First-principles data

compound	symmetry	case	functional	electron affinity [eV]
orthorhombic Cd3S2Se	Imm2, #44	(010) facet, 6.3 Å thick film	optB86b-vdW	4.35
rhombohedral SnPb4Se5	R-3m, #166	(11-20) facet, 8.7 Å thick film	PBE	3.65
monoclinic Ge2STe	Cm, #8	(010) facet, 6.0 Å thick film	PBEsol	4.23
orthorhombic InScN2	Pmmn, #59	(010) facet, 6.9 Å thick film	PBEsol	2.90